Task: estimate the PBEsol+D3(BJ) result for a V_Cl^{0} center in beta-magnesium chloride ((0001) biaxial strain ε = +1%, 27-atom cell, Mg-rich limit) (remark: doubtful: it includes the strain energy of another functional's geometry).
Answer: formation energy 1.76 eV

Q: What does MACE-MPA-0 (machine-learned potential) give for a neutral In-on-Al antisite in Al3InP4 (space group P-43m) (32-atom cell, from the pure elements)?
A: The formation energy is 0.91 eV.

Q: What does PET-OMat-S (machine-learned potential) give for a Sb_As^{0} center (site 2 of 4) in In4As3Sb (space group Cm) (32-atom supercell, elemental reference states)?
A: The formation energy is 0.33 eV.

Task: estimate the PW91 result for a V_O^{0} center (site 3 of 4) in SnGeHf2O8 (space group Cmm2) (24-atom supercell, elemental reference states) (remark: doubtful: it includes the strain energy of another functional's geometry).
Answer: formation energy 4.13 eV